DFT results

DFT-HSE06 predicts that the (001) surface plane of orthorhombic Rh₄Pd (Immm) (d_slab = 13.5 Å) has a work function Φ of 4.8 eV.
DFT (LDA) gives the (0001) surface plane of hexagonal CdO (cadmium(II) oxide) (P6₃/mmc) (d_slab = 9.5 Å) an IP of 5.6 eV.
OFR2 gives a thin (100)-oriented layer of YRh₂Ga₂ (~8 Å thick, indexed on the ordered crystal's axes) a work function Φ of 4.0 eV.
DFT-r2SCAN gives monoclinic Ba₂Ga₂Al₂Se₇S (Cm) a density ρ of 4.323 g/cm^3, a mean distance to the closest neighbouring atom of 2.512 Å, a cell length a of 11.44 Å, a cell length b of 11.42 Å, a lattice constant c of 6.193 Å and a conventional unit cell angle β of 90.48 degrees.
r2SCAN+SOC predicts that a neutral Ta vacancy in YTaGe (I4/mmm) (30-atom cell) has a density of states within about 0.4 eV of the Fermi energy of 0.817 states/eV per atom.
DFT-HSE06 gives an Ir dopant on a Co site (Ir_Co) in L12 VCo₃ (1 of 24 replaced) a density of states within about 0.4 eV of the Fermi energy of 0.349 states/eV per atom.
DFT-r2SCAN gives orthorhombic Cu₈GaGe₂ (Immm) a density of states within about 0.4 eV of the Fermi energy of 0.265 states/eV per atom.
M11 gives a S dopant on a Br site (SBr) in tetragonal Sr₃AsClBr₂ (P4/mmm) (1 of 8 replaced) (remark: doubtful: the k-mesh, or the interpolation on it, may be too coarse) a calculated max. energy gap near EF of 3.513 eV, a net spin magnetisation per cell of 1 μB and a max. atomic spin moment ms of 0.116 μB.
DFT-PBEsol gives a Zn dopant on a Ga site (ZnGa) (site 3 of 6) in trigonal Ga₆P₅Sb (P3m1) (1 of 18 replaced) a substitution energy of 0.3 eV.
DFT-PBEsol gives a Sb dopant on a Se site (SbSe) in orthorhombic MgCd₃S₂Se₂ (Amm2) (1 of 8 replaced) (remark: doubtful) a calculated max. energy gap near EF of 0.386 eV.
r2SCAN+rVV10 predicts that a neutral missing O atom (VO) (site 5 of 5) in monoclinic Al₂Ge₂O₇ (P2₁/m) (44-atom supercell, referenced to the pure elements) has a formation energy of 4.3 eV.
DFT-HSE06 predicts that the (110) surface plane of cubic IrRhAl₂ (Fm3̄m) (d_slab = 4.2 Å) (remark: doubtful) has a work function Φ of 4.9 eV.
DFT-PBEsol gives the (010) surface plane of monoclinic RhZn₂Ga (P2₁/m) (d_slab = 6.2 Å) a work function Φ of 4.6 eV.
DFT-PBEsol gives tetragonal Ti₃Ni₂ (P4/mmm) an elastic stiffness constant C33 of 173.8 GPa, an elastic stiffness constant C44 of 59.59 GPa, a Poisson's ratio (Hill) of 0.388, an aggregate compressional wave velocity VP of 5.739 km/s, a shear sound speed (polycrystalline) of 2.454 km/s and an elastic Debye temperature θD of 344.5 K.
DFT-HSE06 gives the (112̄0) surface plane of trigonal MgZn₃SSe₃ (P3m1) (d_slab = 7.9 Å) an IP of 6.7 eV.
SG4 gives orthorhombic PbSnSeTe (Pmm2) an average volume per atom of 29 A^3/atom.
DFT-HSE06 predicts that the (11-20) surface of Pt3Ag (R-3m) (8.3 Å film) has a calculated band gap of 0.0 eV.
r2SCAN+D3(BJ) gives a neutral missing Bi atom (VBi) (site 2 of 5) in rhombohedral Bi₁₀Te₃ (R3̄m) (52 atoms per supercell) an average nearest-neighbor outward relaxation at the defect site of -0.262 Å and a maximum host-atom displacement of 0.448 Å.
PET-MAD-S 1.6 (machine-learned potential) predicts that a neutral missing Al atom (VAl) (5-fold site) in tetragonal CaPtPdAl₂ (P4/nmm) (30-atom supercell, referenced to the pure elements) has a formation energy of 1.8 eV.
EAM (force field) predicts that the (110) surface plane of monoclinic Ti₃Al₇ (C2/m) (d_slab = 11.2 Å) has a surface energy per unit area of 1.1 J m-2.
DFT-r2SCAN predicts that a Ni dopant on a Pd site (NiPd) (9-fold site) in hexagonal CaPd₄Al₆ (P6̄m2) (1 of 12 replaced) has a substitution energy of 0.3 eV.
r2SCAN+D3(BJ) predicts that a Ge dopant on a Sn site (GeSn) (site 2 of 2) in trigonal Sn₂PtS₃Se₃ (P3m1) (1 of 8 replaced) has a cell length a of 3.685 Å, a lattice constant c of 17.45 Å, a mean dopant-site bond length (CN = 6) of 2.523 Å and a ΔV_atom/V_atom of -1.003 %.
SevenNet-l3i5 (machine-learned potential) predicts that the (010) surface plane of orthorhombic TaWMo₂ (Imm2) (d_slab = 4.5 Å) has a surface energy per unit area of 2.6 J m-2.
rev-vdW-DF2 predicts that orthorhombic Sn₃Si₃N₈ (Imm2) has a CBM effective mass of 0.28 m_e.